DFT results

Ni$_{2}$FeNb (I4/mmm, No. 139), tantalum substitutional on niobium (Ta$_{Nb}$), 1 in 9; DFT-PBEsol; density of states N(E) averaged over approximately E$_{F}$ ± 0.4 eV: 0.804 states/eV per atom; spin polarisation of the electronic states near the Fermi level: -47.28 %; cell spin magnetic moment: 15.59 μB; max. atomic spin moment m$_{s}$: 1.701 μB
In$_{4}$BSb$_{5}$ (Cm, No. 8), neutral oxygen interstitial defect (O$_{i}$), 30-atom cell; DFT-PBEsol; density of states N(E) averaged over approximately E$_{F}$ ± 0.4 eV: 0.045 states/eV per atom
Sc$_{3}$Si$_{5}$ (P31m, No. 157), aluminum substitutional on silicon (Al$_{Si}$) (6-fold site), 1 in 15; HSEsol; density of states N(E) averaged over approximately E$_{F}$ ± 0.4 eV: 0.275 states/eV per atom
C15 NbCr2 (Fd-3m), Na substituting for Cr, 1 in 16; DFT-HSE06; density of states N(E) averaged over approximately E$_{F}$ ± 0.4 eV: 0.502 states/eV per atom
MoTi$_{7}$CN$_{3}$ (Cm, No. 8), neutral molybdenum self-interstitial (Mo$_{i}$), 36-atom cell; r2SCAN+SOC; density of states N(E) averaged over approximately E$_{F}$ ± 0.4 eV: 0.507 states/eV per atom
Zr2RhPt3Si4 (P-4m2), neutral Si vacancy (site 3 of 3), 40-atom cell; DFT-HSE06; density of states N(E) averaged over approximately E$_{F}$ ± 0.4 eV: 0.261 states/eV per atom
NbSe2 (P-6m2), Pb substituting for Nb (site 3 of 3), 1 in 12; rVV10; density of states N(E) averaged over approximately E$_{F}$ ± 0.4 eV: 0.718 states/eV per atom
PtSr$_{3}$ (P312, No. 149); DFT-r2SCAN; density of states N(E) averaged over approximately E$_{F}$ ± 0.4 eV: 0.602 states/eV per atom
TaCoBa$_{2}$O$_{6}$ (Fm$\bar{3}$m, No. 225); DFT-r2SCAN; density of states N(E) averaged over approximately E$_{F}$ ± 0.4 eV: 0.006 states/eV per atom
FeTiAs (P$\bar{6}$2m, No. 189); DFT-HSE06; density of states N(E) averaged over approximately E$_{F}$ ± 0.4 eV: 0.386 states/eV per atom
Fe$_{2}$B (iron hemiboride) (I4/mcm, No. 140), nickel substitutional on iron (Ni$_{Fe}$), 1 in 16; DFT-r2SCAN; density of states N(E) averaged over approximately E$_{F}$ ± 0.4 eV: 0.459 states/eV per atom; spin polarisation of the electronic states near the Fermi level: -41.28 %; cell spin magnetic moment: 34.77 μB; max. atomic spin moment m$_{s}$: 2.584 μB
Zn$_{2}$Cu$_{2}$Mg$_{3}$P$_{4}$ (P$\bar{3}$m1, No. 164); SOGGA; density of states N(E) averaged over approximately E$_{F}$ ± 0.4 eV: 0.076 states/eV per atom